Within r2SCAN+rVV10, the etch step (*Si)2(*SiH)SiH + HF(g) + HF(g) → (*Si)2(*SiH)SiF + HF(g) + H2(g) (HF replacing H, with a second HF as the proton's relay) on dimer-reconstructed Si(100)-(2×1) surface with each dimer atom capped by one H (surface area of 1.18 nm² per cell) (remark: not checked against measurements) is found to have a coadsorption energy of the two molecules before reaction (negative = bound) of -0.58 eV, a ΔE (separated reactants → separated products) of -1.02 eV, an energy change from the separated reactants to the products as adsorbed, desorption not included of -1.45 eV and a desorption energy (E_des) of both product molecules of 0.42 eV. Within r2SCAN+rVV10, the reaction O-Zr(NMe2)3* + H2O + H2O → O-Zr(NMe2)2(OH)* + HNMe2 + H2O (co-reactant's ligand exchange; following O-H* + Zr(NMe2)4 → O-Zr(NMe2)3* + HNMe2; the grafted Zr is bonded to one O and one OH of the surface) on hydroxylated α-cristobalite SiO2(101) with 4.9 single silanols per nm² (A = 1.63 nm² per surface cell) (remark: not checked against measurements) is found to have a coadsorption energy of the two molecules prior to reaction (negative when bound) of -1.36 eV, an energy of the separated products relative to the separated reactants of -0.60 eV, an E_rxn with the gaseous product still adsorbed, relative to the separated reactants of -1.76 eV and a desorption energy E_des of both volatile products of 1.16 eV.